* MoBr4 + SiHCl3 → Mo(SiCl3)Br3 + HBr (silylation, gas phase): ωB97M-V//ωB97X-D3(BJ) (ωB97X-V for some structures) Eckart tunnelling correction κ for the highest-energy TS at 100 °C 1.3, Eckart tunnelling correction κ for the highest-energy TS at 200 °C 1.2, Eckart tunnelling correction κ for the highest-energy TS at 300 °C 1.1, Eckart tunnelling correction κ for the highest-energy TS at 400 °C 1.1
* gas-phase abstraction Rh(C2H4)2(acac) + Cl → Rh(CH3C(O)CHC(CH2)O)(C2H4)2 + HCl, acac: acetylacetonate: ωB97M-V//ωB97X-D3(BJ) Eckart tunnelling correction κ for the highest-energy TS at 100 °C 1, Eckart tunnelling correction κ for the highest-energy TS at 200 °C 1, Eckart tunnelling correction κ for the highest-energy TS at 300 °C 1, Eckart tunnelling correction κ for the highest-energy TS at 400 °C 1
* protolytic elimination of CH4 from Sn(CH3)4 + CH3CH2OH to form Sn(CH3CH2O)(CH3)3 in the gas phase: ωB97M-V//ωB97X-D3(BJ) Eckart tunnelling correction κ for the highest-energy TS at 100 °C 3.1, Eckart tunnelling correction κ for the highest-energy TS at 200 °C 1.9, Eckart tunnelling correction κ for the highest-energy TS at 300 °C 1.5, Eckart tunnelling correction κ for the highest-energy TS at 400 °C 1.4
* addition reaction MoO2Br2 + HBr → MoO(OH)Br3 in the gas phase: ωB97M-V//ωB97X-D3(BJ) Eckart tunnelling correction κ for the highest-energy TS at 100 °C 2, Eckart tunnelling correction κ for the highest-energy TS at 200 °C 1.5, Eckart tunnelling correction κ for the highest-energy TS at 300 °C 1.3, Eckart tunnelling correction κ for the highest-energy TS at 400 °C 1.2
* gas-phase addition Mo((CH3)3CN)2Cl2 + HCl → Mo((CH3)3CNH)((CH3)3CN)Cl3: ωB97M-V//ωB97X-D3(BJ) Eckart tunnelling correction κ for the highest-energy TS at 100 °C 2.2, Eckart tunnelling correction κ for the highest-energy TS at 200 °C 1.6, Eckart tunnelling correction κ for the highest-energy TS at 300 °C 1.4, Eckart tunnelling correction κ for the highest-energy TS at 400 °C 1.3
* ligand-exchange channel of the gas-phase MoI4 + SiH3N(CH3)2 reaction leading to Mo(N(CH3)2)I3 + SiH3I: ωB97M-V//ωB97X-D3(BJ) Eckart tunnelling correction κ for the highest-energy TS at 100 °C 1, Eckart tunnelling correction κ for the highest-energy TS at 200 °C 1, Eckart tunnelling correction κ for the highest-energy TS at 300 °C 1, Eckart tunnelling correction κ for the highest-energy TS at 400 °C 1
* the gas-phase reaction CoCp(CO)2 + Si(OCH3)(OSiH3)3 → Co(CH3O)(CO)2 + Si(OSiH3)3(cyclo[CHCHCHCHCH]), second reactant: a molecular model of a methoxy group; surface modeled: silica: ωB97M-V//ωB97X-D3(BJ) κ_Eckart at 100 °C for the highest TS on the triplet path 1, κ_Eckart at 200 °C for the highest TS on the triplet path 1, κ_Eckart at 300 °C for the highest TS on the triplet path 1, κ_Eckart at 400 °C for the highest TS on the triplet path 1
* the gas-phase protolysis IrCl(CO)3 + H2O2 → Ir(OOH)(CO)3 + HCl: ωB97M-V//ωB97X-D3(BJ) Eckart tunnelling correction κ for the highest-energy TS at 100 °C 1, Eckart tunnelling correction κ for the highest-energy TS at 200 °C 1, Eckart tunnelling correction κ for the highest-energy TS at 300 °C 1, Eckart tunnelling correction κ for the highest-energy TS at 400 °C 1